DFT results

- C7H3N4I (P2_1, monoclinic): HSE06 calculated least direct gap 3.60 eV, calculated band gap with spin-orbit coupling 3.43 eV, calculated least direct gap with spin-orbit coupling 3.59 eV
- Ba5In3Ga2Sn (P-6m2): r2SCAN bulk modulus 31 GPa
- YScRuIr (F-43m): r2SCAN wavelength (dip in reflectance) 410 nm, reflectance (dip in reflectance) 34 %
- HfPtIn (P-62c, hexagonal): r2SCAN electrons per atom (filled shells, Hf 5d) 2.9, band centre from the Fermi level (filled shells, Hf 5d) -2.69 eV, electrons per atom (filled shells, Pt 5d) 8.9, band centre from the Fermi level (filled shells, Pt 5d) -4.00 eV, electrons per atom (filled shells, In 5s) 1.1, band centre from the Fermi level (filled shells, In 5s) -6.63 eV